DFT results

[HSE06 (relaxed in HSE06)] interstitial H in amorphous InGaZnO4 of low density (5.24 g/cm³), 168-atom sample no. 6 (remark: a learned potential made the glass; the activation energy is too high, to judge by measurements): long-range migration barrier from the lowest-energy site, charge state +1 = 1.45 eV
[HSE] missing oxygen atom in amorphous Ga-Zn oxide with an Ga-to-Zn atomic ratio of 2:1, sample #7, 168 atoms (remark: a learned potential made the glass; not checked against measurements; corrected for the glass's own relaxation): long-range migration barrier from the lowest-energy site, charge state +2 = 1.79 eV
[DD-PBE0] an O vacancy in amorphous In-Ga-Zn oxide (In:Ga:Zn = 5:1:3), mean over samples (remark: a learned potential made the glass; not checked against measurements): long-range migration barrier from the lowest-energy site, charge state +2 = 1.42 eV
[r²SCAN] missing oxygen atom in amorphous Ga-Zn oxide with an Ga-to-Zn atomic ratio of 5:1, mean over samples (remark: a learned potential made the glass; not checked against measurements): long-range migration barrier from the lowest-energy site, charge state +2 = 1.63 eV
[DD-PBE0] oxygen vacancy in 1:3:6 amorphous In-Ga-Zn oxide (In:Ga:Zn cation ratio), sample #5, 154 atoms (remark: a learned potential made the glass; not checked against measurements): long-range migration barrier from the lowest-energy site, charge state +2 = 1.56 eV
[DD-PBE0] interstitial H in amorphous In-Ga oxide (In:Ga = 1:2), mean over samples (remark: a learned potential made the glass; the activation energy is too high, to judge by measurements): long-range migration barrier from the lowest-energy site, charge state +1 = 1.43 eV
[r²SCAN] H_i in a-In-Zn-O (In:Zn = 1:2), sample #5, 156 atoms (remark: a learned potential made the glass; the activation energy is too high, to judge by measurements): long-range migration barrier from the lowest-energy site, charge state +1 = 1.34 eV
[r²SCAN] an O vacancy in amorphous In-Ga-Zn oxide (In:Ga:Zn = 5:1:6), 162-atom sample no. 2 (remark: a learned potential made the glass; not checked against measurements; corrected for the glass's own relaxation): long-range migration barrier from the lowest-energy site, charge state +2 = 1.39 eV
[r²SCAN] oxygen vacancy in amorphous Ga2O3, sample #1, 180 atoms (remark: a learned potential made the glass; not checked against measurements): long-range migration barrier from the lowest-energy site, charge state +2 = 1.97 eV
[HSE06 (relaxed in HSE06)] oxygen vacancy in 1:2:1 amorphous In-Ga-Zn oxide (In:Ga:Zn cation ratio), sample #3, 171 atoms (remark: a learned potential made the glass; not checked against measurements; the highest saddle's energy is only estimated; corrected for the glass's own relaxation): long-range migration barrier from the lowest-energy site, charge state +2 = 1.58 eV
[r²SCAN] H interstitial in amorphous In-Ga-Zn-O (In:Ga:Zn = 3:1:2), sample #3, 168 atoms (remark: a learned potential made the glass; the activation energy is too high, to judge by measurements; corrected for the glass's own relaxation): long-range migration barrier from the lowest-energy site, charge state +1 = 1.35 eV
[HSE06 (relaxed in HSE06)] H_i in a-In-Zn-O (In:Zn = 1:1), sample #3, 162 atoms (remark: a learned potential made the glass; the activation energy is too high, to judge by measurements): long-range migration barrier from the lowest-energy site, charge state +1 = 1.14 eV